First-principles data

With optB88-vdW//rev-vdW-DF2, we obtain for AlH2Cp adsorbed on Al/Cu-terminated η2-CuAl(001) (axes b < c < a) (remark: the same calculation in rev-vdW-DF2 missed its lab check on binding energies) a ΔG of adsorption at 200 °C and a pressure of 10 Pa, harmonic adsorbate model of -0.83 eV, a ΔG of adsorption at 300 °C and a pressure of 10 Pa, harmonic adsorbate model of -0.56 eV and a ΔG of adsorption at 400 °C and a pressure of 10 Pa, harmonic adsorbate model of -0.29 eV. With r2SCAN+rVV10//rev-vdW-DF2, we obtain for AlCl2I adsorbed on Al-terminated Ni2Al3(10-11) (remark: the same calculation in rev-vdW-DF2 missed its lab check on binding energies) a ΔG of adsorption at 200 °C and a pressure of 10 Pa, harmonic adsorbate model of -1.49 eV, a ΔG of adsorption at 300 °C and a pressure of 10 Pa, harmonic adsorbate model of -1.22 eV and a ΔG of adsorption at 400 °C and a pressure of 10 Pa, harmonic adsorbate model of -0.97 eV. Calculations on Al(C₂H₅)F₂ adsorbed on the Al/Ru-terminated RuAl(110) surface with RPBE//rev-vdW-DF2 (remark: the same calculation in rev-vdW-DF2 missed its lab check on binding energies) yield a ΔG of adsorption at 200 °C and a pressure of 10 Pa, harmonic adsorbate model of 0.71 eV, a ΔG of adsorption at 300 °C and a pressure of 10 Pa, harmonic adsorbate model of 1.00 eV and a ΔG of adsorption at 400 °C and a pressure of 10 Pa, harmonic adsorbate model of 1.29 eV. With optB88-vdW//rev-vdW-DF2, we obtain for N₂ on Al/Cu-terminated θ-CuAl₂(101) (remark: the same calculation in rev-vdW-DF2 missed its lab check on binding energies) a ΔG of adsorption at 200 °C and a pressure of 10 Pa, harmonic adsorbate model of 0.74 eV, a ΔG of adsorption at 300 °C and a pressure of 10 Pa, harmonic adsorbate model of 0.90 eV and a ΔG of adsorption at 400 °C and a pressure of 10 Pa, harmonic adsorbate model of 1.07 eV. With optB88-vdW//rev-vdW-DF2, we obtain for Al(C2H5)Br2 adsorbed on Al-terminated D023-ZrAl3(110) (remark: the same calculation in rev-vdW-DF2 missed its lab check on binding energies) a ΔG of adsorption at 200 °C and a pressure of 10 Pa, harmonic adsorbate model of -0.71 eV, a ΔG of adsorption at 300 °C and a pressure of 10 Pa, harmonic adsorbate model of -0.44 eV and a ΔG of adsorption at 400 °C and a pressure of 10 Pa, harmonic adsorbate model of -0.16 eV. Calculations on C₂H₂ adsorbate on the Si-terminated (021) surface of ZrSi₂ (axis setting c < a < b) with RPBE//rev-vdW-DF2 (remark: the same calculation in rev-vdW-DF2 missed its lab check on binding energies) yield a ΔG of adsorption at 200 °C and a pressure of 10 Pa, harmonic adsorbate model of -0.61 eV, a ΔG of adsorption at 300 °C and a pressure of 10 Pa, harmonic adsorbate model of -0.35 eV and a ΔG of adsorption at 400 °C and a pressure of 10 Pa, harmonic adsorbate model of -0.09 eV. Calculations on CH3NCH2 adsorbed on Co/Si-terminated CoSi2(110) with optB88-vdW//rev-vdW-DF2 (remark: the same calculation in rev-vdW-DF2 missed its lab check on binding energies) yield a ΔG of adsorption at 200 °C and a pressure of 10 Pa, harmonic adsorbate model of -0.64 eV, a ΔG of adsorption at 300 °C and a pressure of 10 Pa, harmonic adsorbate model of -0.37 eV and a ΔG of adsorption at 400 °C and a pressure of 10 Pa, harmonic adsorbate model of -0.11 eV. Calculations on CH₃I* on TiSi₂(131) (C54 phase, Si/Ti termination, cell with a < b < c) with rev-vdW-DF2 (remark: this method missed its lab check on binding energies) yield a ΔG of adsorption at 200 °C and a pressure of 10 Pa, harmonic adsorbate model of 0.04 eV, a ΔG of adsorption at 300 °C and a pressure of 10 Pa, harmonic adsorbate model of 0.26 eV and a ΔG of adsorption at 400 °C and a pressure of 10 Pa, harmonic adsorbate model of 0.48 eV. Calculations on Ni(CO)₄ on Al-terminated NiAl(100) with optB88-vdW//rev-vdW-DF2 (remark: the same calculation in rev-vdW-DF2 missed its lab check on binding energies; some starts fell apart, so it may be short-lived) yield a ΔG of adsorption at 200 °C and a pressure of 10 Pa, harmonic adsorbate model of -0.79 eV, a ΔG of adsorption at 300 °C and a pressure of 10 Pa, harmonic adsorbate model of -0.49 eV and a ΔG of adsorption at 400 °C and a pressure of 10 Pa, harmonic adsorbate model of -0.19 eV. Calculations on Ni(EtCp)2 adsorbed on Ni/Si-terminated NiSi(010) (axes b < a < c) with rev-vdW-DF2 (remark: this method missed its lab check on binding energies) yield a ΔG of adsorption at 200 °C and a pressure of 10 Pa, harmonic adsorbate model of -0.75 eV, a ΔG of adsorption at 300 °C and a pressure of 10 Pa, harmonic adsorbate model of -0.41 eV and a ΔG of adsorption at 400 °C and a pressure of 10 Pa, harmonic adsorbate model of -0.08 eV. With optB88-vdW//rev-vdW-DF2, we obtain for adsorbed CH₃I on the Mo–Si-terminated t-MoSi₂(110) surface (t = tetragonal) (remark: the same calculation in rev-vdW-DF2 missed its lab check on binding energies) a ΔG of adsorption at 200 °C and a pressure of 10 Pa, harmonic adsorbate model of 0.09 eV, a ΔG of adsorption at 300 °C and a pressure of 10 Pa, harmonic adsorbate model of 0.31 eV and a ΔG of adsorption at 400 °C and a pressure of 10 Pa, harmonic adsorbate model of 0.53 eV. With optB88-vdW//rev-vdW-DF2, we obtain for the Si₂Cl₆–ScSi(010) adsorption system (scandium/silicon surface termination, Miller indices in the c < a < b setting) (remark: the same calculation in rev-vdW-DF2 missed its lab check on binding energies; some starts fell apart, so it may be short-lived) a ΔG of adsorption at 200 °C and a pressure of 10 Pa, harmonic adsorbate model of -2.73 eV, a ΔG of adsorption at 300 °C and a pressure of 10 Pa, harmonic adsorbate model of -2.47 eV and a ΔG of adsorption at 400 °C and a pressure of 10 Pa, harmonic adsorbate model of -2.21 eV.